When AlWMo2 (P4/mmm) is calculated with LAK, the density of states within about 0.4 eV of the Fermi level is 0.763 states/eV per atom.
We ran r2SCAN on the (100) surface of Cu5In (Cmmm) (3.8 Å film) and found that its mean distance to the nearest neighbour is 2.481 Å, its distance between the film's outermost nuclei is 2.828 Å and its shortest distance between two atoms is 2.373 Å.
When ordered Cs0.5Rb1.5PdH2 (Amm2) is calculated with r2SCAN, the transverse speed of sound in a polycrystal is 1.329 km/s and the elastic Debye temperature is 151.9 K.
When a (11-20) slab of InPt2Ba (R-3m) (6.9 Å film) is calculated with r2SCAN, the surface energy is 0.88 J/m².